DFT results

| crystal | symmetry | system | method | remark | classical capture barrier from the configuration-coordinate curves (hole capture at charge +1) [eV] | Marcus capture barrier (hole capture at charge +1) [eV] |
|---|---|---|---|---|---|---|
| monoclinic hafnium oxide | P21/c | In-vacancy pair (In_Hf–Vac_O), on the O site with 3 Hf neighbours at a mean 2.08 Å, net spin 1 μB at charge +2 and 0 μB at charge +1 | DD-r2SCAN | the host also self-traps holes; from an extrapolated curve; such barriers missed their lab check, and real ones can be far lower | 0.06 | 0.07 |